Simulation summary

- AcRh2Sn2 [P4/nmm], (101) surface: DFT (r2SCAN) γ_surf 1.1 J m-2
- InCr(BO3)2 [R-3]: DFT (r2SCAN) volume per atom 10 Å³ per atom